DFT results

- reaction Ti(Cp)* → Ti* + (Cp)* on Si-terminated TiSi(210) (axes b < c < a): RPBE//rev-vdW-DF2 (remark: DFT didn't follow the whole path) activation barrier from the adsorbed reactant 2.04 eV
- β-Si3N4(0001) with 6.0 NH2 and 6.0 NH per nm², band of the N-H stretch of weakly hydrogen-bonded NH bonded to two Si (one mode per cell) at the reacting site after the step N-MoF5* + NH3 → N-MoF4(NH2)* + HF (earlier: MoF6 binds at N-H and loses F as HF; one surface proton had also moved), 1.5 nm² cell: r²SCAN+rVV10 (remark: the product may have lower forms) mean length of the stretching bonds 1.018 Å, Cartesian force constant between the bond's two atoms (along the bond) 39.6 eV/Å², hydrogen-bond length from H to F 2.25 Å